Calculated properties

Task: estimate the HSE06+D3(BJ) result for Sn4SSe6Te (P3m1) (+4.5% [11-20] uniaxial strain).
Answer: near-Fermi-level density of states (DOS, window half-width ≈ 0.4 eV) 0.087 states/eV per atom